Computed values

When tricarbonyl(1,3-cyclohexadiene)ruthenium adsorbed on bare Pt(111) (1.07 nm² cell) is calculated with r²SCAN+rVV10 (remark: its electronic state is in doubt; the adsorbed molecule has a nearly broken bond), the nearest-neighbor distance from the molecule's C to surface Pt is 1.93 Å, the nearest-neighbor distance from the molecule's Ru to surface Pt is 2.76 Å, the maximum fractional increase in the molecule's Ru-C bond length upon adsorption is 27 % and the net QTAIM (Bader) charge of the adsorbed species is 0.23 e.
When RhSi (P213) (0.2 at.% excess Rh) is calculated with r²SCAN + dilute-defect thermodynamics (remark: this method missed its lab check on diffusion in compounds), the effective activation energy for Rh vacancy-mediated diffusion at 300 °C (formation + migration) is 5.01 eV, the effective activation energy for Si vacancy-mediated diffusion at 300 °C (formation + migration) is 0.77 eV, the E_a = E_f + E_m for diffusion mediated by Rh antisite-vacancy pairs at 300 °C, effective value is 0.75 eV, the Arrhenius activation energy of diffusion by Rh interstitials at 300 °C, including defect formation and migration is 4.23 eV and the Arrhenius activation energy of diffusion by Si interstitials at 300 °C, including defect formation and migration is 6.69 eV.
When the oxidation of the Ga–As bond in the GaAs cluster model Ga(OH)2(H2O)-AsH2 by HO2⁻ in water (3 further explicit waters, etchant at 1 mol/L, multistep oxidation) is calculated with ωB97M-V/C-PCM//B3LYP-D4 (remark: this method missed its lab check; probably too high, as this functional overestimates saddles with a long O-O bond; includes the metal's uptake of water; the metal may hold too few waters), the Gibbs energy of the first transition state relative to the separated reactants (As-O forms, O-O breaks and 2 H transfers, 25 °C) is 46.9 kJ/mol.
We ran r²SCAN ΔSCF on r²SCAN+rVV10 geometries on a surface N atom (bonded to 2 Si, and to Hf of the adsorbate; 0.3 Å below the adsorbate-free surface's top heavy atom; one of 3 alike) beside intact adsorbed HfCl4 on β-Si3N4 (0001) surface without adsorbates (coverage 0.67 per nm²) (remark: its lab check passed, but had no case like this; the surface is metastable, as it has a lower form; partly dissociated, with a bond stretched by over 18%) and found that its N 1s core ionization energy (relative to the vacuum level of the surface with no adsorbate, calibrated using one experimental peak) is 402.35 eV, its N 1s relative binding energy (substrate line set to zero) is -0.29 eV, its N 1s core-level shift excluding final-state screening, relative to the same line of the substrate is -0.04 eV and its screening component of the substrate-referenced nitrogen 1s binding-energy shift is -0.25 eV.
When a Be_Si center in 4H-SiC (P63mc) (4H polytype, hexagonal (h) Si site, charge -2) is calculated with r2SCAN meta-GGA, the d(Be–C) for the 3 closest C atoms is 1.90 Å, the harmonic beryllium–carbon stretch constant for the 3 closest carbon atoms is 2.6 eV/Å², the interatomic distance r(Be–C) to the 4th closest C atom is 1.91 Å and the Be–C stretching force constant for the 4th nearest C atom is 2.2 eV/Å².
When the reaction O-H* + Ti(NMe2)4 → O-Ti(NMe2)3* + HNMe2 (Ti(NMe2)4 = tetrakis(dimethylamido)titanium) at a full inhibitor layer of (dimethylamino)trimethylsilane (bound by SiMe3(NMe2) + H* → SiC3H9* + C2H7N; 3.4 per nm²), less one molecule per cell, on a-TiO2 slab with 4.1 surface OH per nm² (1.46 nm² cell) is calculated with r²SCAN+rVV10 (remark: one patch of a glass that a learned potential made), the net Bader charge of the reacting O atom at the TS is -1.16 e, the net Bader charge of the reacting H atom at the TS is 0.59 e, the net Bader charge of the reacting Ti atom at the TS is 2.06 e and the net Bader charge of the reacting N atom at the TS is -1.21 e.
When a dangling bond on twofold Hf-coordinated O with H added near the interface between amorphous HfO2 and a WSe2 monolayer (1.6 Å into the amorphous HfO2 from interface 1) is calculated with HSE06+D3(BJ) (remark: one site in one model; shallow levels aren't counted; a lower structure may be missing), the stable charge state across the band gap of monolayer WSe2 is 0.00 e.
When polar orthorhombic (Pca21) Hf0.5Zr0.5O2 with Fe on 18.8% of the cation sites and compensating vacancies on 4.69% of the O sites (stress-free, one quasi-random Hf13Zr13Fe6O61 cell, uniform polarization reversal through the tetragonal structure) is calculated with r2SCAN meta-GGA (remark: the same calculation in r2SCAN+rVV10 missed its lab check; an electronic state is unsure; the tetragonal structure is no minimum here, so the path may pass by others; real films switch at far lower fields), the E_c (intrinsic, max. path slope, forward) is 11.9 MV/cm and the intrinsic coercive field for backward switching, from the steepest slope of the energy path is 8.7 MV/cm.
When the gas-phase reaction Al(C2H5)Cl2 → AlHCl2 + C2H4 is calculated with transition-state theory on PBE0-D3(BJ) with Lindemann falloff (remark: the same calculation in ωB97M-V missed its lab check on main-group rates), the log10 of the rate constant in s⁻¹ at 300 °C in 100 Pa of N2 is -1.3.
When O⁻ formation from gas-phase PtOF2⁻ by neutral loss of PtF2 is calculated with ωB97M-V//ωB97X-D3(BJ) (remark: not checked against measurements), the D(0 K) is 4.67 eV.
We ran r²SCAN+rVV10 on ZrO2:Ti (Pca2₁, Ti on 6.25% of cation sites) ((111) film at 0% biaxial strain, one quasi-random Zr30Ti2O64 cell, uniform polarization reversal through the tetragonal structure) (remark: not checked against measurements) and found that its ΔE_sw (switching barrier) is 37.0 meV per formula unit, its ΔE between final and initial polarization states, E_final − E_initial, with dopants kept on their original sites is 2.7 meV per formula unit, its half of the polarisation reversal 2P_s along the c-axis is 52.8 μC cm⁻² and its out-of-plane component of the spontaneous polarization (P_s) is 30.8 μC cm⁻².
When one CO2 molecule in SiO2 (amorphous) (at one cell's bottleneck, in a ring of 9 Si and 9 O atoms, centred 2.2 Å from the nearest atom of the undisturbed glass, closest contact C to O 2.49 Å, at the transition state) is calculated with r²SCAN+rVV10 (remark: a learned potential made the glass), the guest harm. vib. freq. (highest, glass fixed) is 2410 cm⁻¹, the ω_harm of the guest (2nd highest mode, fixed host) is 1350 cm⁻¹, the 3rd highest harmonic vibrational wavenumber of the guest in the rigid glass is 630 cm⁻¹, the 4th highest guest harmonic frequency in the frozen-host approximation is 620 cm⁻¹, the 5th highest guest harmonic frequency in the frozen-host approximation is 290 cm⁻¹ and the 6th highest guest harmonic frequency in the frozen-host approximation is 210 cm⁻¹.
When isopropoxodimethylaluminium adsorbed on a full inhibitor layer of aniline (bound by aniline + OH* → C6H6N* + H2O; 4.5 per nm²), less one molecule per cell, on amorphous Al2O3 with 7.2 OH per nm² (1.11 nm² cell, gas at 10 Pa) is calculated with transition-state theory on ωB97M-V//r²SCAN+rVV10 (remark: not checked against measurements; one patch of a glass that a learned potential made; the slab has a lower form; with estimated vibrations), the log10 θ_eq of the intact molecule at 250 °C, neglecting reactions is -8.0.
We ran PBE0-D3(BJ)//ωB97X-D3(BJ) on ion-pair production in the gas phase (e + PCl2(NCO) → PCl(NCO)⁺ + Cl⁻ + e) (remark: not checked against measurements) and found that its 0 K thermochemical limit for the reaction is 8.03 eV.
We ran HSE06 hybrid DFT on Pca2₁ ZrO2 with Sc on 3.12% and Nb on 3.12% of the cation sites (stress-free, one quasi-random Zr30ScNbO64 cell) (remark: not checked against measurements) and found that its bulk modulus K (VRH) is 203 GPa and its shear modulus (Voigt–Reuss–Hill average) is 108 GPa.
We ran B2GP-PLYP-D3(BJ)//ωB97X-D3(BJ) on the gas-phase dissociation SnH2(NH2) → SnH2 + NH2 (remark: not checked against measurements) and found that its BDE(0 K) is 2.05 eV.
When the mean spectrum of 8 random O atoms in amorphous In-Zn oxide (In:Zn = 1:3) (defect-free, quenched sample 2, 1 eV broadening, energy scale calibrated to ZnO's measured peak) is calculated with r²SCAN with half a core hole (remark: not checked against measurements; a learned potential made the glass), the X-ray absorption cross-section σ at O K-edge peak 1 of 2 is 0.95 Mb and the peak absorption cross section at the oxygen K edge (2nd peak out of 2) is 0.96 Mb.
When NiAl (CsCl prototype) with Ni replaced by Mn at the Σ5 [001](310) STGB (3.86 solute atoms per nm²) is calculated with DFT (PBEsol), the μ(Mn solute) is 2.78 μ_B.
When 1L-WSSe on 1L-MoSe2 (AbA/CaC, S-W-Se bottom to top) (sites lettered from the bottom, anions in capitals, strained to a common lattice) is calculated with optB86b-vdW (remark: not checked against measurements), the E_VBM − E_vac (top side) is -4.685 eV and the E_CBM − E_vac (top side) is -3.607 eV.
We ran harmonic transition-state theory on rev-vdW-DF2 on MoO2I2(ads) → MoO2I(ads) + I(ads) on the Mo(321) surface (remark: this method missed its lab check on barriers; it probably has a faster way to split) and found that its log10 k_fwd (s⁻¹) at 200 °C is 10.7, its log10 k_fwd (s⁻¹) at 300 °C is 11.1, its log10 k_fwd (s⁻¹) at 400 °C is 11.3, its lg(k_rev/s⁻¹) at 300 °C, site-normalised, unit coverages is 9.5 and its log10 of the reactive sticking coefficient at 300 °C is 0.0.
When an O atom (neighbours Ga at 1.86 Å (which has 4 O), Ga at 1.93 Å (4 O), In at 2.15 Å (5 O); 2.95 Å from the defect) at an O vacancy holding one H (charge 0; as H on metal; the missing O was bonded to 1 In and 2 Ga; nearest metals In at 1.6 Å, Ga at 2.0 Å, Ga at 2.7 Å, Ga at 3.5 Å and In at 3.7 Å) in amorphous ternary oxide containing indium and gallium in a mole ratio of 1 to 1 is calculated with LAK on r²SCAN geometries (remark: a learned potential made the glass; this form is never the stable one in HSE06), the site-projected s spin magnetisation (PAW sphere) is 0.005 electrons and the p-projected spin density integrated over the atomic PAW sphere is 0.059 electrons.
When SiHCl3 adsorbed on Si(100)-(2×1) with one NH2 and one H per dimer, all NH2 on the same side of the row (coverage 0.85 per nm², intact) is calculated with ωB97M-V//r²SCAN+rVV10 (remark: not checked against measurements; distant slab atoms move, so it may depend on the cell's size), the adsorption energy E_ads (negative = exothermic) is -0.52 eV.
When Hf0.5Zr0.5O2 with the monoclinic P21/c structure and dual cation substitution by Gd (3.12%) and Ta (3.12%) (stress-free, one quasi-random Hf15Zr15GdTaO64 cell) is calculated with r²SCAN+rVV10, the orientationally averaged static dielectric constant, clamped cell is 18.8, the minimum principal static dielectric constant (clamped, constant strain) is 15.3, the intermediate principal value of the clamped static dielectric tensor is 19.7 and the ε_max^S (static, largest principal value) is 21.5.
When IrP2 (P21/c) is calculated with RPBE//rev-vdW-DF2 (remark: not checked against measurements), the ΔG_f at T = 200 °C (harmonic, reference states: solid Ir, black P) is -0.689 eV per atom, the ΔG_f at T = 300 °C (harmonic, reference states: solid Ir, black P) is -0.681 eV per atom and the ΔG_f at T = 400 °C (harmonic, reference states: solid Ir, black P) is -0.674 eV per atom.
When an O atom (bonded to 2 In and 1 Ga; 2.72 Å from the defect) at an O vacancy holding one H (charge -1; as H on metal; the missing O was bonded to 2 Ga and 1 Zn; nearest metals Ga at 1.7 Å, Ga at 1.9 Å, Zn at 2.4 Å, Ga at 2.6 Å and Ga at 3.7 Å) in amorphous InGaZnO_x (In/Ga/Zn molar ratio 2/1/1) is calculated with LAK on r²SCAN geometries (remark: such values missed their lab check; a learned potential made the glass; the structure isn't a minimum in HSE06; metals trap two of the electrons, and in HSE06 such forms are almost never as stable as charge +1), the ¹⁷O QCC (C_Q) is 4.64 MHz.
When V_Ge-F_O in argutite (GeO2) (charge -2, spin 1/2, about Cs symmetry, nucleus: O with 2 Ge at 1.91 Å, with the most spin) is calculated with HSE06 hybrid DFT, the ¹⁷O principal hyperfine coupling constant (smallest in magnitude) is 80.2 MHz, the ¹⁷O HFC principal value A_ii (second largest in magnitude) is 84.0 MHz, the ¹⁷O HFC principal value A_ii (greatest in magnitude) is -317 MHz and the core-polarisation term of the isotropic ¹⁷O HFCC is 113 MHz.
When an isolated neutral Si–Ba atom pair (lowest electronic state found, relative to the separate atoms) is calculated with scalar-relativistic Hartree-Fock (remark: not checked against measurements), the E_int at R = 1.2 Å is 78.39 eV, the E_int at R = 1.3 Å is 54.45 eV, the E_int at R = 1.4 Å is 37.48 eV, the E_int at R = 1.5 Å is 25.69 eV, the E_int at R = 1.6 Å is 17.61 eV and the E_int at R = 1.8 Å is 8.392 eV.
We ran LAK on r²SCAN geometries on an In atom (bonded to 6 O; 3.14 Å from the defect) at interstitial H (charge -1; as a hydroxyl; nearest metals In at 2.4 Å, In at 2.5 Å, In at 2.6 Å, In at 2.9 Å and In at 3.1 Å) in amorphous InGaZnO_x (In/Ga/Zn molar ratio 10/1/1) (remark: such values missed their lab check, which had only other elements; a learned potential made the glass; it may ionize in a larger cell; metals trap two of the electrons, and in HSE06 such forms are almost never as stable as charge +1) and found that its ¹¹⁵In nuclear quadrupole coupling constant (C_Q) is -120 MHz.
We ran r2SCAN meta-GGA on an O atom (bonded to 1 In, 1 Ga and 2 Zn at 1.94 to 2.21 Å) in a-InGaZnO4 (defect-free, quenched sample 6) (remark: such values missed their lab check; a learned potential made the glass) and found that its ¹⁷O QCC (C_Q) is -3.34 MHz and its asymmetry η_Q of the quadrupole coupling tensor is 0.74.
When an O atom (bonded to 1 In, 1 Ga and 2 Zn; 3.76 Å from the defect) at an O vacancy (charge +2; the missing O was bonded to 1 Ga and 3 Zn; nearest metals Zn at 2.2 Å, Zn at 2.4 Å, Ga at 2.4 Å, Zn at 2.6 Å and Ga at 3.1 Å) in amorphous InGaZnO_x (In/Ga/Zn molar ratio 1/1/4) is calculated with r2SCAN meta-GGA (remark: not checked against measurements; a learned potential made the glass; without the cell's charged background, about 0.2 eV higher per unit of positive charge; with the core hole its sign may differ), the O 1s XPS binding energy shift (initial-state approximation) referenced to the mean of all O sites in the defect-free film is 0.34 eV and the O 1s binding energy shift in the initial-state approximation, relative to the same atom without the defect is 0.03 eV.
When interstitial O in amorphous Ga-Zn-O with an Ga/Zn atomic ratio of 1/5 (at a site where it rests at charge 0 as a peroxide ion, with O bonded to Zn at 2.01 Å, Zn at 2.05 Å, Zn at 2.08 Å, and O bonded to Zn at 2.00 Å, Zn at 2.14 Å, Fermi level at the conduction band minimum, against ½O2) is calculated with HSE06 hybrid DFT (remark: a learned potential made the glass; not checked against measurements, and a related check on crystals missed; a single hole may be bound too weakly; one site in one model; a lower form of another sort isn't counted), the E^f (q = -1) is 0.22 eV.
When bare AlN(10-10) following chlorine adsorption, 6.5 × 10¹⁴ cm⁻² Cl added (0.93 nm² cell) is calculated with r²SCAN+rVV10 (remark: a rebuilt layer, which a real surface needn't reach), the back-bond scission count per cell is 6.